DFT results

At the r²SCAN+U+rVV10 level, Br1 Cl1 Mn1 (#19) shows a maximum local moment m_max of 4.49 Bohr magnetons, a saturation magnetisation μ_0M_s of 0.00 T and a magnetic energy difference ΔE = E_other − EFM (lowest-energy other order) of -29 meV per magnetic atom.
According to r²SCAN+U, Mn2TeO6 (R3) has a maximum local moment m_max of 4.22 Bohr magnetons, a saturation magnetisation μ_0M_s of 0.00 T and a magnetic energy difference ΔE = E_other − EFM (lowest-energy other order) of -16 meV per magnetic atom.
According to DFT-r2SCAN, Ba2 Cr1 S4 (#63) has a maximum local moment m_max of 1.77 Bohr magnetons, a saturation magnetisation μ_0M_s of 0.11 T and a magnetic energy difference ΔE = E_other − EFM (lowest-energy other order) of 0.0 meV per magnetic atom.
According to r²SCAN+U, Ba3 Fe2 O6 (#44) has a maximum local moment m_max of 3.83 Bohr magnetons, a saturation magnetisation μ_0M_s of 0.00 T and a magnetic energy difference ΔE = E_other − EFM (lowest-energy other order) of -8 meV per magnetic atom.